Calculated properties

Formula; Symmetry; Case; Functional; Remark; Surface energy γ [J/m²]
Ti3Cu2O; P4132; (001) surface, 8.3 Å film; vdW-DF-cx; doubtful: it includes the strain energy of another functional's geometry; 2.61
(100) H4K2Pt surface; P42/mnm, #136; 11.1 Å thick layer; LDA; doubtful: it includes the strain energy of another functional's geometry; 0.27
(11-20) Ag3Cu4 surface; R-3m, #166; 6.8 Å thick layer; r²SCAN; -; 1.19
NpBr3; P63/m; (0001) surface, 8.7 Å film; GGA-PBEsol; -; 0.21
(0001) Ru3V surface; P63/mmc, #194; 4.2 Å thick layer; GGA-PBEsol; -; 2.54
(110) IrRhSnZn surface; F-43m, #216; 6.6 Å thick layer; r²SCAN; -; 1.35
(001) Al2CuPd6 surface; Fmmm, #69; 18.2 Å thick layer; HSE; doubtful: it includes the strain energy of another functional's geometry; 1.52
(101) Cu4Pd5W surface; P4/mmm, #123; 11.0 Å thick layer; r2SCAN+SOC; doubtful: it includes the strain energy of another functional's geometry; 1.94